Simulation summary

1. hydroxylated monoclinic ZrO2(-111), with 4.5 bridging OH per nm², Ta atom (in C10H31N5Ta; bonded to 5 N, and to O of the surface) of reacted Ta(NMe2)5 (turned into C10H31N5Ta (with H from the slab, on O)), coverage 0.75 per nm²: r2SCAN ΔSCF on r2SCAN+rVV10 geometries (remark: not checked against measurements; other products may be lower; less sure for a transition metal in a compound) Ta 4f7/2 XPS shift relative to Ta bonded to 5 N in pentakis(dimethylamido)tantalum vapor 0.14 eV, initial-state part of the Ta 4f7/2 shift (relative to Ta bonded to 5 N in gaseous Ta(NMe2)5) 1.01 eV, final-state (screening) part of the Ta 4f7/2 shift (relative to Ta bonded to 5 N in gaseous Ta(NMe2)5) -0.87 eV